First-principles data

crystal  case  theory  remark  result
gas-phase reaction MoF4 → MoF3 + F  -  rev-vdW-DF2//PBE0-D3(BJ)  -  ΔH$_r$(T = 298 K) 479.6 kJ mol⁻¹
Ru(0001) (clean surface)  reaction Hf(NMe2)4 → C8H23HfN4* + H* (by C-H scission; Hf(NMe2)4 = tetrakis(dimethylamido)hafnium) at a full inhibitor layer of butanal (bound by butanal → C4H7O* + ½ H2; 3.8 per nm²), less one molecule per cell,, lateral cell area 1.57 nm², under 10 Pa of gas  transition-state theory on r2SCAN+rVV10  not checked against measurements; assumes that the H is carried off; with estimated vibrations  log10(net TOF / s⁻¹) at 150 °C, without competing reactions -0.7; log10(net TOF / s⁻¹) at 250 °C, without competing reactions -1.8; log10(net TOF / s⁻¹) at 350 °C, without competing reactions -2.6
Si–N bond-breaking reaction between H$_3$PO$_4$ and Si(NHSiH$_3$)$_2$(NH$_2$)-NH$_2$ (silicon nitride in the cluster approximation) under aqueous conditions  plus 3 explicit H2O, etchant conc. 1 M, proceeding associatively  r2SCAN-D4/SMD//B3LYP-D4  this method missed its lab check; ωB97M-V's Si-N barriers are far below those from measured etch rates  activation free energy at 25 °C (largest rise from the reactants or any earlier minimum) 21.7 kJ mol⁻¹; log10 of the per-bond transition state theory rate in s⁻¹ at 25 °C in 1 M etchant 9.0
t-zirconium(IV) oxide  Fe at an interstitial site ($\mathrm{Fe_{i}}$), chemical potentials referenced to the elemental phases  DFT-HSE06  a lower state may be missing; an unsure finite-size correction; a hybrid suits this metal reservoir poorly; not checked against measurements  formation energy in the +6 charge state with the Fermi level at the valence band maximum -12.29 eV